According to B3LYP-D4/C-PCM with no outer waters, the aqueous species Mn(C2O4)(H2O)4⁺ (octahedral, quintet, ligand bound by 2 carboxyl O; ligand, in any protonation state: oxalate) has a harmonic wavenumber of the highest-frequency mode of 3824 1/cm.

According to B3LYP-D4/C-PCM with no outer waters, the aqueous species La(NO3)(OH)(H2O)6⁺ (distorted dodecahedral, singlet, ligand bound by 1 O; ligand, in any protonation state: nitrate) has a harmonic wavenumber of the highest-frequency mode of 3842 1/cm.